| Crystal | Space group | Method | Resistivity at 300 K [μΩ cm] |
|---|---|---|---|
| TaWRu3Co3 | No. 99 | r2SCAN | 15.7 |